Crystal, Space group, Functional, Calculated electronic band gap [eV]
orthorhombic K₂BaIrO₅, Immm, r²SCAN-L, 0.00